DFT results

| Crystal | Space group | Functional | Nearest neighbours (Ge–Ge) [Å] | Nearest neighbours (Au–Ge) [Å] | Nearest neighbours (Mg–Ge) [Å] | Nearest neighbours (Sr–Ge) [Å] |
|---|---|---|---|---|---|---|
| SrMgAuGe2 | I-4m2 | r²SCAN | 2.49 | 2.70 | 2.70 | 3.34 |